{"compound": "Ti2WSn", "space_group": "P4/mmm", "method": "DFT (r2SCAN)", "absorption of a small sphere in water (400 to 700 nm) [μm²/μm³]": 11, "absorption of a small sphere in water (700 to 1350 nm) [μm²/μm³]": 3.7}
{"compound": "HfRu5Ga4", "space_group": "P4/mmm", "method": "DFT (r2SCAN)", "absorption of a small sphere in water (400 to 700 nm) [μm²/μm³]": 13, "absorption of a small sphere in water (700 to 1350 nm) [μm²/μm³]": 10}
{"compound": "NbAuAl", "space_group": "I4mm", "method": "DFT (r2SCAN)", "absorption of a small sphere in water (400 to 700 nm) [μm²/μm³]": 12, "absorption of a small sphere in water (700 to 1350 nm) [μm²/μm³]": 4.2}
{"compound": "CaAu4ZnGa2", "space_group": "R-3m", "method": "DFT (r2SCAN)", "absorption of a small sphere in water (400 to 700 nm) [μm²/μm³]": 17, "absorption of a small sphere in water (700 to 1350 nm) [μm²/μm³]": 2.8}